DFT results

Q: What does PBEsol give for Ba3SrGe2S8 in Pm?
A: The calculated electronic band gap is 2.29 eV.

Task: estimate the HSE06 result for TiRh7 in Fm-3m.
Answer: calculated electronic band gap 0.00 eV

Task: estimate the PBEsol+DMFT result for BaMnGe in P4/nmm (-1% biaxial strain in the (100) plane).
Answer: calculated electronic band gap 0.00 eV

Q: What does HSE06 give for BaLaIr in P3m1?
A: The calculated electronic band gap is 0.00 eV.

Q: What does DSH give for Bi6WO12 in R-3?
A: The calculated electronic band gap is 3.89 eV.

Q: What does TASK give for Ga2SiSe in I-42d (-0.5% biaxial strain in the (100) plane)?
A: The calculated electronic band gap is 1.90 eV.

Task: estimate the LDA result for Sr2MgSb2 in Cmc21.
Answer: calculated electronic band gap 0.88 eV

Q: What does MVS give for BaIr2Ni in R3m?
A: The calculated electronic band gap is 0.00 eV.

Task: estimate the DD-r2SCANH result for In3AlP2As2 in Amm2 (+1.5% uniaxial strain along [001]).
Answer: calculated electronic band gap 1.42 eV

Q: What does PBEsol give for MgPt5 in Cmmm (-0.75% uniaxial strain along [100])?
A: The calculated electronic band gap is 0.00 eV.

Q: What does HSE06 give for HfIr2Ga in I4/mmm (-0.8% biaxial strain in the (001) plane)?
A: The calculated electronic band gap is 0.00 eV.

Task: estimate the M06-2X result for AlB4N5 in I-4m2 (-2.25% biaxial strain in the (001) plane).
Answer: calculated electronic band gap 7.40 eV

Q: What does HISS give for Ir2Ni4In2BC in I4/mmm?
A: The calculated electronic band gap is 0.00 eV.

Task: estimate the HSE06 result for MgCdZn2Se4 in R3m (on the lattice of MgCdZn2S4).
Answer: calculated electronic band gap 2.42 eV

Task: estimate the HSE06 result for NaTl3Br4 in Cmmm.
Answer: calculated electronic band gap 2.74 eV

Task: estimate the HSE06 result for Cs3TeO4F in P-43m (+3% biaxial strain in the (111) plane, other dimensions held).
Answer: calculated electronic band gap 4.99 eV